Calculated properties

Within DFT-r2SCAN, RhPt₃Sb₄ in No. 10 is found to have an avg. Bader vol. (Rh) of 18.0 Å^3, an avg. Bader vol. (Pt) of 21.0 Å^3 and an avg. Bader vol. (Sb) of 20.6 Å^3.